Calculated properties

1. SnGeSb2Te5 in Cm, no. 8: SevenNet-l3i5 (machine-learned potential) lowest optical-branch frequency at the BZ center (negative for an imaginary mode) -62.45 cm^-1
2. InAlO3 in Cc: SevenNet-0 (machine-learned potential) lowest optical-branch frequency at the BZ center (negative for an imaginary mode) 92.48 cm^-1
3. KLaTi2O6 in I-42m, no. 121: SevenNet-0 (machine-learned potential) lowest optical-branch frequency at the BZ center (negative for an imaginary mode) -145.9 cm^-1
4. Sb4SeTe5 in C2/m: PET-MAD-S 1.6 (machine-learned potential) lowest optical-branch frequency at the BZ center (negative for an imaginary mode) 35.44 cm^-1